Calculated properties

Within r²SCAN+rVV10, Mo₂TaTi₂ (R-3m) is found to have an energy release (−ΔE) on reactive uptake of F₂ of 10.00 eV per molecule.